Simulation summary

* rutile GeO2 in P42/mnm, vacancy of Ge, net spin 2 μB at charge 0 and 1 μB at charge -1: r²SCAN + one-dimensional multiphonon theory with HSE06 coupling (remark: the same atoms are lower as another defect; the spin is unsure; such values missed their lab check badly, and real capture can be far faster) electron capture cross-section σ_n at 300 K via direct multiphonon emission, defect charge q = 0 before capture 1.6e-19 cm²
* rocksalt MgO, hydrogen interstitial neighboring substitutional gallium on the magnesium site (H(i)–Ga(Mg)), charge +1, spin 1/2, about C4v symmetry, nucleus: Mg with 6 O at 2.08 to 2.12 Å, 4.46 Å from the atom with the most spin, mean of 4 alike: HSE06 (remark: this charge is never the stable one; the isotropic part lacks core polarization) A_iso(²⁵Mg) -3.30 MHz, b(²⁵Mg) = (A∥ − a)/2 -0.27 MHz
* wurtzite AlN in P63mc, hexagonal, vacant aluminum site neighboring substitutional scandium on the aluminum site (VAl–ScAl), charge -2, spin 1/2, about C1 symmetry, nucleus: Al with 4 N at 1.87 to 1.90 Å, 1.87 Å from the atom with the most spin, the lower in isotropic coupling's size of 2 such: HSE06 quadrupole coupling constant C_Q(²⁷Al) 4.00 MHz, η 0.74, site spin magnetisation (Voronoi-cell integration) 0.000 electrons, net s-electron spin within the atom's projector augmented-wave sphere -0.003 electrons, integrated p spin density inside the atomic PAW sphere -0.005 electrons, integrated d spin density inside the atomic PAW sphere 0.004 electrons
* hydroxylated monoclinic ZrO2(-111), with 4.5 bridging OH per nm², reaction O-Hf(C5H5)(NMe2)2* + H2O → O-Hf(C5H5)(NMe2)(OH)* + HNMe2 (co-reactant's ligand exchange; following O-H* + HfCp(NMe2)3 → O-Hf(C5H5)(NMe2)2* + HNMe2; the grafted Hf is bonded to two O of the surface), 1.33 nm² cell: RPBE//r²SCAN+rVV10 (remark: r2SCAN+rVV10 missed its lab check on barriers; a higher saddle may lie on the way; the barrier may be largely the molecule's release from another site; the path ends above the lowest product, and the step's own rise may be far lower) overall reaction barrier, maximum energy rise from any state to a subsequent state, including product desorption 1.07 eV
* otherwise clean Ge(001)-(2×1) surface, reaction SbH* → Sb* + H* (decomposition of an adsorbed fragment; the group's H moves to a surface Ge atom that is two bonds from its site) bridging the two atoms of one dimer (Ge and Ge), 2.56 nm² cell: rev-vdW-DF2//r²SCAN+rVV10 (remark: r2SCAN+rVV10 missed its lab check on barriers) reaction barrier 0.75 eV, energy barrier of the reverse step 0.62 eV
* gas-phase ligand-exchange reaction W(CH3)F5 + Al(CH3)3 → W(CH3)2F4 + Al(CH3)2F: ωB97X-D3(BJ) (ωB97X-V for some structures) singlet TS entropy with respect to the isolated reactants (step 2 of 2, 298 K, 1 bar) -194.7 J/(mol K), zero-point energy contribution to the transition-state enthalpy relative to the separated reactants (singlet pathway, step 2 of 2) 8.8 kJ/mol
* dissociation of SiHCl3* into SiHCl2* and Cl* on the Si-terminated NbSi2(10-12) surface precovered with 13.7 Si atoms/nm², 1.53 nm² cell: harmonic transition-state theory on rev-vdW-DF2 (remark: this method missed its lab check on clean surfaces' barriers; the layer has a lower arrangement that the search missed) log10 of the forward rate constant in s⁻¹ at 200 °C 3.8, log10 of the forward rate constant in s⁻¹ at 300 °C 5.3, log10 of the forward rate constant in s⁻¹ at 400 °C 6.3, reactive sticking coefficient at 300 °C (log10) -6.7
* LaF3(0001), ligand transfer F* + SiI4 → I* + SiFI3, which hands I to a top La atom (originally bonded to 9 F), 1.33 nm² cell: r²SCAN+rVV10 (remark: not checked against measurements) adsorption energy of the unreacted molecule (negative = exothermic) -0.78 eV
* hydroxylated α-Al2O3(0001), with 15.3 bridging OH per nm², reaction O-H* + SiMe2(OMe)2 → O-SiMe2(OMe)* + MeOH (first ligand exchange), 1.37 nm² cell: RPBE//r²SCAN+rVV10 (remark: r2SCAN+rVV10 missed its lab check on barriers; a higher saddle may lie on the way) E(TS) − E(adsorbed reactants) 2.02 eV, barrier height measured from the separated reactants 2.25 eV, reverse barrier from the adsorbed products 1.70 eV, effective barrier with desorption included (largest climb from any state to a later one along the reaction path) 2.25 eV
* amorphous In-Ga oxide (In:Ga = 3:1), O atom (bonded to 1 In and 2 Ga; 3.34 Å from the defect) at an O vacancy (charge 0; the missing O was bonded to 3 In and 1 Ga; nearest metals In at 1.5 Å, In at 2.4 Å, Ga at 2.5 Å, In at 2.6 Å and In at 2.8 Å): r²SCAN (remark: not checked against measurements; a learned potential made the glass; it may ionize in a larger cell; includes a lasting rearrangement of the glass; with the core hole its sign may differ) O 1s binding energy shift in the initial-state approximation, relative to the O mean in the pristine film -0.07 eV, O 1s binding energy shift in the initial-state approximation, relative to the same atom without the defect 0.08 eV
* zinc-blende InP in F-43m, Cl on P's site, neutral, Cl relaxed off the site, like an interstitial beside a vacancy, 1e20 defects/cm³, 300 K, relaxation-time approximation: PBEsol (partly with r²SCAN force constants) + T-matrix and Boltzmann transport (remark: the same calculation in r2SCAN missed its lab check; rough, as an atom is too loosely held to be harmonic) frequency up to which the spectral thermal conductivity integrates to 50% of κ_lat 0.74 THz, mean free path below which phonons carry 50% of the heat 230 nm
* freestanding (110)-oriented HfO2 thin film 4 cation layers thick, cut from the ferroelectric orthorhombic Pca2_1 phase, polar axis c, bare: PBEsol on r²SCAN+rVV10 geometries (remark: not checked against measurements; it may have no barrier to the lower form; only metastable) surface formation energy (mean of both faces) 1.60 J/m2, ΔE_tot w.r.t. the bulk P21/c phase 972.1 meV per cation, size of the vacuum-level shift from one face to the other 0.00 eV
* bare, unpassivated (110) In0.5Ga0.5As, O atom (bonded to H and C) of intact adsorbed HCOOH, coverage 0.69 per nm²: r²SCAN ΔSCF on r²SCAN+rVV10 geometries (remark: not checked against measurements; the alloy is an ordered stand-in; less sure, as electrons probably drifted into a level that the hole pulls down) XPS chemical shift of O 1s vs. O bonded to H and C in the free HCOOH molecule -1.80 eV, ΔE_final O 1s vs. O bonded to H and C in HCOOH vapour -2.73 eV
* Zn on Hf's site near the interface of amorphous HfO2 on amorphous InGa3Zn2O8, 5.6 Å into the amorphous HfO2 from interface 2, at a site bonded to 7 O: HSE06 (remark: one site in one model; a metastable level; the glass itself may hold the carrier; includes a wider rearrangement of the stack; involves a charge at which the stack's own anions bond to each other; not converged with the cell's size; this method missed its lab check) E_t − E_v (+1/0), a-InGa3Zn2O8 0.53 eV, depth of the (+1/0) defect level below the conduction band edge of amorphous InGa3Zn2O8 2.33 eV, E_t − E_v (+1/0), a-HfO2 0.42 eV, depth of the (+1/0) defect level below the conduction band edge of amorphous HfO2 5.13 eV
* amorphous Na2Si2O5 network, reaction Si-O + HF → Si-F + H-O of one molecule with one Si-O bond, at one 1.64 Å bond picked as typical, with the attacked Si bonded to 4 O, and the leaving O to 2 Si at an angle of 130° to the bond: r²SCAN on r²SCAN+rVV10 geometries (remark: not checked against measurements; a learned potential made the glass; other bonds change too; the search is unsure in glasses with a metal) energy of the pre-reaction complex relative to the gas-phase molecule and the bare glass -0.99 eV
* surface reaction HCOOH_ads → HCOO_ads + H_ads on Mo(110) with 1.7 × 10¹⁴ cm⁻² of preadsorbed (CH3)3CN, 1.75 nm² cell: optB88-vdW//rev-vdW-DF2 (remark: the same calculation in rev-vdW-DF2 missed its lab check on clean surfaces' barriers; any barrier to entering the layer is left out; further bonds break past the saddle) saddle-point energy with respect to the gaseous reactant -1.28 eV
* ordered Ga0.25Al0.75P in P-43m, cubic, cobalt interstitial (Co(i)), an ordered alloy: r²SCAN with HSE06 band edges (remark: a lower state may be missing; less sure for a partly filled d or f shell) (+1/0) thermodynamic transition level above the valence band edge 1.70 eV, (+1/0) thermodynamic transition level below the conduction band edge 0.61 eV, (0/−1) thermodynamic transition level above the valence band edge 2.01 eV, (0/−1) thermodynamic transition level below the conduction band edge 0.30 eV
* amorphous phase of In-Ga-Zn-O with 2:1:3 cation stoichiometry, O atom (of a hydroxyl; neighbours In at 2.12 Å (which has 4 O), In at 2.32 Å (5 O), In at 2.60 Å (6 O); H at 0.973 Å; 0.97 Å from the defect) at interstitial H (charge +1; as a hydroxyl; nearest metals In at 2.5 Å, In at 2.7 Å, In at 2.8 Å, Zn at 2.9 Å and Zn at 3.1 Å): LAK with a full core hole on r²SCAN geometries (remark: such values missed their lab check; a learned potential made the glass) ΔE_onset (O K-edge XAS, relative to the same atom without the defect) 2.28 eV, O K-edge XAS spectral centroid relative to that of the same atom in the absence of the defect 0.89 eV
* orthorhombic Sb2Se3, substitutional bromine on the selenium site (BrSe), on the 4c site with 3 Sb neighbours at a mean 2.76 Å: DD-RSH-CAM (remark: a lower state may be missing; this method missed its lab check) (+1/−1) thermodynamic transition level above the valence band edge 1.20 eV, (+1/−1) thermodynamic transition level below the conduction band edge 0.17 eV
* cubic Y2O3, vacant oxygen site neighboring substitutional silicon on the yttrium site (VO–SiY), charge +2, C1 symmetry, atom: the defect's Si, with 4 O as neighbours: r²SCAN single-atom spring constant k_max along the stiffest direction with all other atoms clamped 37.0 eV/Å², second-largest eigenvalue of the single-atom Hessian (all other atoms frozen) 34.7 eV/Å², lowest eigenvalue of the single-atom Hessian (all other atoms frozen) 31.6 eV/Å²
* zincblende GaAs in F-43m, cubic, lithium interstitial neighboring substitutional carbon on the arsenic site (Li(i)–C(As)), charge 0, C3v symmetry, atom: the defect's C, with 4 Ga and 1 Li as neighbours: r²SCAN ω_E (stiffest axis, all other atoms clamped) 527 cm^-1, Einstein wavenumber along the intermediate principal axis (all other atoms fixed) 506 cm^-1, Einstein-oscillator wavenumber ν̃_E for one atom vibrating along its axis of smallest force constant in an otherwise rigid lattice 505 cm^-1
* Co(acac)2 adsorbed on Co/Si-terminated CoSi(100) precovered with 1.9 acac per nm², 1.56 nm² cell, acac: acetylacetonate: rev-vdW-DF2 (remark: this method missed its lab check on clean surfaces; it binds differently on the clean surface) shift in adsorption energy vs. the clean surface (positive if weaker) 1.90 eV
* Sc(N(CH3)2)2(SiH3) + HN(CH3)2 product channel of the gas-phase Sc(N(CH3)2)3 + SiH4 reaction: transition-state theory with Eckart tunneling on PW6B95-D3(BJ)//ωB97X-D3(BJ) (remark: not checked against measurements) log10 k at 100 °C (high-pressure limit, k in cm³ molecule⁻¹ s⁻¹) -19.5, log10 k at 200 °C (high-pressure limit, k in cm³ molecule⁻¹ s⁻¹) -17.5, log10 k at 300 °C (high-pressure limit, k in cm³ molecule⁻¹ s⁻¹) -16.5, log10 k at 400 °C (high-pressure limit, k in cm³ molecule⁻¹ s⁻¹) -15.8
* IrSi in Pnma, orthorhombic, vacancy-mediated cobalt diffusion, on Ir's site, paired with a vacancy of Ir, axes b < a < c: RPBE on r²SCAN geometries (remark: the same calculation in r2SCAN missed its lab check) diffusion activation energy at constant vacancy concentration 2.50 eV
* thermal ALD of TiSi2 on Si/Ti-terminated C54-TiSi2(131) (axes a < b < c) from Ti(N(CH3)2)3Cp, then Si2Cl6, then H2, doses: 10 Pa for 2 s then 100 Pa for 10 s then 100 Pa for 10 s, with 5 s purges: a mean-field microkinetic model on optB88-vdW//rev-vdW-DF2 (worse than guessing on published processes) (remark: this model missed its lab check; the precursor already loosens a ligand as it lands; the model has no sink for the precursor's carbon, so any that stays limits growth; saturation is unsure, as dense layers rebuild the surface; self-limited growth, off the film's composition, with solid TiN favoured; not yet steady) net number of Si atoms deposited per unit area per cycle at 400 °C 0.00 atoms/nm², net number of Ti atoms deposited per unit area per cycle at 400 °C 0.19 atoms/nm²
* OH⁻ attack, with N(CH3)4⁺, on the Si-Si bond of SiF2-Si in water, at an edge site of a ten-atom Si cluster capped with H that models a Si(100) surface, 3 further explicit waters, etchant at 1 mol/L, its parts already together, associative path: ωB97M-V/SMD//B3LYP-D4 (remark: this method missed its lab check; rough, as its top isn't a saddle) gas-phase electronic contribution to ΔG‡ at 25 °C -39.9 kJ/mol, solvation part of ΔG_act (continuum model, T = 25 °C) 10.7 kJ/mol, ZPE contribution to ΔG‡ at 25 °C 5.3 kJ/mol, thermal correction to ΔH‡ at 25 °C (ZPE not included) 1.3 kJ/mol, entropic contribution (−TΔS‡) to the Gibbs free energy of activation at 25 °C 56.4 kJ/mol
* Mn adatom on freestanding pristine 1H-WSe2 monolayer, biaxially stretched by 2%, at the transition state for passing through: r²SCAN+rVV10 atom-to-midplane distance of the sheet 2.13 Å, net Bader charge of Mn 0.80 e, Mn magnetic moment (Hirshfeld) 3.85 μ_B, total magnetic moment 3 μ_B, shortest Mn-Se distance 2.23 Å, shortest Mn-W distance 2.53 Å
* amorphous phase of In-Ga-Zn-O with 2:1:2 cation stoichiometry, Zn atom (bonded to 4 O; 2.64 Å from the defect) at an O vacancy holding two H (charge +2; as one H on metal and a hydroxyl; the missing O was bonded to 2 In and 1 Zn; nearest metals In at 1.8 Å, Zn at 2.5 Å, Zn at 2.7 Å, In at 2.8 Å and Zn at 3.2 Å): LAK on r²SCAN geometries (remark: such values missed their lab check; a learned potential made the glass; the structure isn't a minimum in HSE06; includes a lasting rearrangement of the glass) C_Q (e²qQ/h) of ⁶⁷Zn -25.3 MHz
* Hf silicate Hf-O scission by HF with H3O⁺ (aqueous, cluster model Hf(OSiH3)2(OH)-OSiH3), 3 further explicit waters, etchant at 1 mol/L, its parts already together, a path on which the metal first binds the new group: ωB97M-V/SMD//B3LYP-D4 (remark: this method missed its lab check; includes the metal's uptake of water; the metal may hold too few waters; forms with a further bridge, which can be much lower, were left out) ΔE_el(separated reactants → product complex) -182.4 kJ/mol
* beta-Si3N4 in P63/m, hexagonal, iron interstitial (Fe(i)), neutral, 2 unpaired electrons, averaged over directions: PBEsol (partly with r²SCAN force constants) + T-matrix and Boltzmann transport (remark: the same calculation in r2SCAN missed its lab check; leaves out scattering by the defect's spin or reorientation; may not be converged in the phonon mesh; this method makes the pure crystal's conductivity far too high; rough, as an atom is too loosely held to be harmonic) phononic thermal conductivity at 300 K with 1 × 10¹⁷ defects per cubic centimeter 163 W/(m·K), lattice thermal conductivity at 300 K for a defect concentration of 1 × 10¹⁸ cm⁻³ 160 W/(m·K), lattice thermal conductivity at 300 K for a defect concentration of 1 × 10¹⁹ cm⁻³ 146 W/(m·K), lattice contribution to the thermal conductivity at 300 K with 1 × 10²⁰ defects per cm³ 95.9 W/(m·K), phononic thermal conductivity at 300 K with 1 × 10²¹ defects per cubic centimetre 32.0 W/(m·K)
* (100) surface of β-ZrF4 with one ZrF4 unit added, ligand transfer F* + SiCl3(CH3) → Cl* + SiFCl2(CH3), which hands Cl to the added Zr atom (originally bonded to 6 F), 1.54 nm² cell: r²SCAN+rVV10 transition-state Bader charge of the reacting Zr atom 2.83 e, transition-state Bader charge of the reacting F atom -0.82 e, transition-state Bader charge of the reacting Si atom 2.98 e, transition-state Bader charge of the reacting Cl atom -0.65 e
* MoC in P-6m2, interstitial F, another low site, F takes a site of C and pushes that atom out, F next to 6 Mo and 3 C, host C displaced off the lattice sites, 0.43 Å from the nearest ideal C site: r²SCAN minimum F-Mo distance 2.03 Å, minimum F-C distance 2.26 Å